According to WC, orthorhombic Mg2ZnO3 (Immm) has a formation energy per atom of -2.31 eV atom⁻¹.
At the PBEsol level, hexagonal ZrN (P6_3/mmc) (-1% uniaxial deformation along [0001]) shows a unit cell dimension a of 3.176 Å, a cell length c of 5.592 Å, a calculated density of 7.153 g cm⁻³, a mean nearest-neighbour (NN) spacing of 2.306 Å, a minimum distance from N to its nearest neighbors of 2.306 Å and a longest center-to-vertex distance in the N coordination polyhedron of 2.306 Å. Measurements on unstrained ZrN (Fm-3m) find a density of 7.18 g/cm³.
At the PET-OMat-S (machine-learned potential) level, orthorhombic ZrW3Si2Ge2 (Pmm2) (remark: doubtful: it relaxed to a cell whose proportions differ from the given one's by over 8%) shows a formation energy per atom of -0.03 eV atom⁻¹.
At the PBEsol level, orthorhombic TiPtSiGe (Pmn2_1) (+1% uniaxial deformation along [100]) (remark: doubtful: the average over energy may be far from the value at the Fermi level itself, and can even change the other way) shows a mean density of states in a window of roughly ±0.2 eV centred on EF of 0.406 states/eV per atom.